First-principles data

When MoF6 adsorbed on α-cristobalite SiO2(101) with 2.4 × 10¹⁴ OSiMe3 and 2.4 × 10¹⁴ OH per cm² (undissociated, 0.61 molecules/nm²) is calculated with RPBE-D3//r2SCAN+rVV10 (remark: not checked against measurements; one of several forms of this termination), the adsorption energy (negative if bound) is -0.27 eV.